First-principles data

compound & system & functional & remark & ¹⁷O quadrupole coupling C_Q (eQV_zz/h) [MHz] \\
\hline
amorphous InGaZnO$_{4}$ generated with a cooling rate of 270 K/ps & O atom (bonded to 1 In and 3 Zn; 3.08 Å from the defect) at an O vacancy holding one H (charge +1; as H on metal; the missing O was bonded to 1 In and 2 Ga; nearest metals Ga at 1.8 Å, Ga at 2.0 Å, In at 2.5 Å, In at 3.2 Å and Zn at 3.2 Å) & LAK on r²SCAN geometries & such values missed their lab check; a learned potential made the glass; includes a lasting rearrangement of the glass & 3.92 \\